DFT results

Formula & Functional & Remark & Result \\
\hline
amorphous S-Se-Ge (11 at.% Se and 7 at.% Ge, balance S) & r2SCAN with HSE06's shift & a learned potential made the glass & refractive index at 1550 nm 2.112 \\
amorphous S-As-Ga (21 at.% As and 19 at.% Ga, balance S) & r2SCAN with HSE06's shift & a learned potential made the glass & refractive index at 1550 nm 2.397 \\
amorphous Se-Ge-Sb (29 at.% Ge and 22 at.% Sb, balance Se) & r2SCAN+rVV10 & a learned potential made the glass & density 4.971 g/cm^3; tensile modulus 24.8 GPa; ⟨CN⟩ 2.85; mean nearest-neighbour bond distance 2.549 Å; energy of formation from the elements -0.115 eV per atom \\
amorphous Si23.4B6.4Y4.2Al3.8O49.8N12.4 & r2SCAN meta-GGA & a learned potential made the glass & static relative permittivity 6.31 \\
amorphous niobium aluminum tellurium oxide (Nb0.35Al0.07Te0.58O2.14) & r2SCAN meta-GGA & a learned potential made the glass & static relative permittivity 23.6 \\
amorphous B67Si33 oxide & r2SCAN meta-GGA & a learned potential made the glass & static relative permittivity 3.38 \\
amorphous yttrium zirconium oxide (Y0.74Zr0.26O1.63) & r2SCAN with HSE06's shift & a learned potential made the glass & calculated optical band gap (Tauc) 5.34 eV; refractive index at 633 nm 2.037 \\
amorphous Al27.1Mg14Sr7.3O31N20.6 & r2SCAN meta-GGA & a learned potential made the glass & static relative permittivity 10.9 \\